DFT results

At the r2SCAN+rVV10 level, the reaction Co(CO)3(NO) → Co(CO)2(NO)* + CO* on clean Co(0001) (0.84 nm² supercell) shows a dTS(Co–C) of the bond cleaved in the reaction of 2.51 Å and a TS imaginary frequency (lower bound) of 75 cm-1.